crystal & system & theory & remark & segregation energy from the energetically most favorable site in bulk copper (negative if exothermic) [eV] \\
\hline
diffusion of O along the Σ9 (114)[1$\bar{1}$0] symmetric tilt grain boundary of fcc Cu & - & RPBE & the same calculation in r2SCAN missed its lab check & -0.57 \\
C diffusion along the coincidence interface of Cu(111) with C-terminated 3C-SiC(-1-1-1) & matched at 13:9 surface cells, rotated by 13.9°, SiC strained by -1.4% and -1.4% & RPBE & the same calculation in r2SCAN missed its lab check; an idealized interface & -0.63 \\
Zr diffusion along the coincidence interface of Cu(001) with TiN(001) & 13:9 lattice match, 33.7° rotation, strains of 1.5% and 1.5% in TiN & DFT (r2SCAN) & this method missed its lab check; an idealized interface & -1.46 \\
O diffusion along the coincidence interface of Cu(111) with Al-terminated wurtzite AlN(0001) & 13:9 lattice match, 13.9° rotation, strains of -2.2% and -2.2% in AlN & DFT (PBEsol) & the same calculation in r2SCAN missed its lab check; an idealized interface & -2.50 \\
Ru diffusion along the coincidence interface of Cu(111) with N-terminated WC-type TaN(0001) & matched at 4:3 surface cells, rotated by 30°, TaN strained by -0.6% and -0.6% & DFT (r2SCAN) & this method missed its lab check; an idealized interface & -0.24 \\